Calculated properties

MACE-MPA-0 (machine-learned potential) gives Sc4Al3Ge (Pmm2) a K0 of 70 GPa.
DSH predicts that tin monoxide (SnO) (Pca21, no. 29) (ε_[100] = +1.5%, uniaxial) has an optical absorption threshold at 10 per micron of 3.609 eV, an optical reflectivity at a wavelength of 589 nm of 19.23 %, a RI at 589 nm of 2.562, an Im(ñ) at 589 nm of 0.000, a RI at 193 nm of 1.710 and an Im(ñ) at 193 nm of 1.364. In the lab, unstrained SnO (P4/nmm) shows a refractive index of 2.78 (at 589 nm).
HSE06 gives AuCd2SnBi (P3m1, no. 156) (remark: doubtful: it includes the strain energy of another functional's geometry) a ΔHf of 0.05 eV atom⁻¹.
HSE06 gives ZrTiPd2 (P4/mmm, no. 123) (biaxial ε∥ = -1.5%, (001) plane) a density of states within about 0.2 eV of the Fermi energy of 0.613 states/eV per atom and a ⟨vF⟩ of 5.165 10⁵ m/s.
mBEEF predicts that TiMo2Si3Ge3 (C2, no. 5) (ε_[010] = -1.2%, uniaxial) has a density of states within about 0.2 eV of the Fermi energy of 0.369 states/eV per atom.
r2SCAN predicts that InAl6P2As5 (Imm2, no. 44) has a ΔHf of -0.61 eV atom⁻¹.
rev-vdW-DF2 predicts that WVSe4 (Cmm2, no. 35) (lattice parameters set to WMoSe4 values) has a density of states within about 0.2 eV of the Fermi energy of 0.618 states/eV per atom.
LDA gives C9H9ClO3 (P21, no. 4) (under 1 GPa) (remark: doubtful) an effective mass of electrons of 5.17 m₀.
r2SCAN predicts that petzite Ag3AuTe2 has a reciprocal of the direction-averaged inverse hole effective mass of 0.683 m₀.
HSE06 predicts that Cu3NS4 (I-42m) has a mean atomic volume of 15.7 Å^3/atom.
r2SCAN+D3(BJ) gives PtTa2Te6 (C2/m, no. 12) a crystal density of 9.192 g/cm^3, a mean nearest-neighbour (NN) spacing of 2.724 angstrom, a unit-cell edge length a of 14.40 angstrom, a lattice constant b of 3.717 angstrom, a cell length c of 9.255 angstrom and a conventional unit cell angle β of 105.2 °.
BLYP predicts that Pd6Ni2AgSn3 (C2/m, no. 12) (remark: doubtful: it includes the strain energy of another functional's geometry) has a ΔHf of -0.13 eV atom⁻¹.